SiO2/Si0.75Ge0.25(110) strained to Si, Si dangling bond (backed by three Si, a centre of the Pb family) near the interface, 0.7 Å into the Si0.75Ge0.25 from interface 2, total charge +1, reaction: Si-H + H on an anion → bare Si + H2 | HSE06 (remark: one path at one site in one model; the H2 is bound to the site; an end point may not be fully relaxed; this method missed its lab check) | energy of the initial state relative to the neutral dangling bond alone, H2 in the gas and a hole at the valence edge of Si0.75Ge0.25: -0.37 eV | energy of the transition state relative to the neutral dangling bond alone, H2 in the gas and a hole at the valence edge of Si0.75Ge0.25: 0.15 eV | energy of the final state relative to the neutral dangling bond alone, H2 in the gas and a hole at the valence edge of Si0.75Ge0.25: 0.04 eV
a Si dangling bond (backed by two Ge and one O) near the interface of HfO2/SiO2 on Si0.75Ge0.25(001) strained to Si, 0.4 Å into the Si0.75Ge0.25 from interface 4, the lower (001) face of Si0.75Ge0.25 against SiO2, total charge +1, reaction: Si-H + H in a bond of the channel → bare Si + H2 | HISS (remark: one path at one site in one model; the same calculation in HSE06 missed its lab check) | energy of the initial state relative to the neutral dangling bond alone, H2 in the gas and a hole at the valence edge of Si0.75Ge0.25: -0.69 eV | energy of the transition state relative to the neutral dangling bond alone, H2 in the gas and a hole at the valence edge of Si0.75Ge0.25: 0.70 eV | energy of the final state relative to the neutral dangling bond alone, H2 in the gas and a hole at the valence edge of Si0.75Ge0.25: -0.21 eV